Within SevenNet-l3i5 (machine-learned potential), tetragonal SnCd2GeAs4 (I-42m, tetragonal) is found to have a formation energy of -0.11 eV/atom.